The (310) facet of Sr₃Hg₂ (P4/mbm) was studied in r2SCAN, where its surface energy γ equals 0.49 J m⁻².

Within r2SCAN, the (100) surface of CuMnO2 (C2/m) is found to have a surface energy γ of 0.40 J m⁻².

Within r2SCAN+rVV10, the (101) facet of orthorhombic GdTiO₃ is found to have a surface energy γ of 1.73 J m⁻².

Within r2SCAN+rVV10, the (312) surface of Hf2Si (I4/mcm) is found to have a surface energy γ of 2.59 J m⁻².

Within r2SCAN, the (110) facet of chalcopyrite Ga₂SbAs is found to have a surface energy γ of 0.62 J m⁻².

Within r2SCAN+rVV10, the (110) surface of MgCd7Te8 (F-43m) is found to have a surface energy γ of 0.39 J m⁻².

Within r2SCAN, the (130) facet of Na₂ZnSi₂O₆ (C2/c) is found to have a surface energy γ of 1.04 J m⁻².

Within r2SCAN, the (112̄0) facet of CaGa₁₀O₁₆ (R3m) is found to have a surface energy γ of 1.27 J m⁻².

The (201) facet of Ti₃Pt₂Zn (Pmma) was studied in r2SCAN, where its surface energy γ equals 2.13 J m⁻².

Within r2SCAN+rVV10, the (310) facet of yttrium vanadate (I4₁/amd) is found to have a surface energy γ of 0.97 J m⁻².

Within r2SCAN+rVV10, the (113) surface of HfPd15Sn4 (P4/mmm) is found to have a surface energy γ of 1.86 J m⁻².

The (0001) surface of Zn2Ge3O8 (P63mc) was studied in r2SCAN+U (remark: may be polar), where its surface energy γ equals 0.81 J m⁻².

Within r2SCAN, the (010) facet of triclinic Rb-feldspar (RbAlSi₃O₈) is found to have a surface energy γ of 1.26 J m⁻².

Within r2SCAN, the (211) facet of Zn₂SiO₅ (Imm2) (remark: may be polar) is found to have a surface energy γ of 1.06 J m⁻².

Within r2SCAN, the (011) facet of lead(II) selenate (P2₁/c) is found to have a surface energy γ of 0.27 J m⁻².

The (100) surface of γ-Y2Si2O7 (P21/c) was studied in r2SCAN (remark: perhaps lowered by a distortion), where its surface energy γ equals 1.23 J m⁻².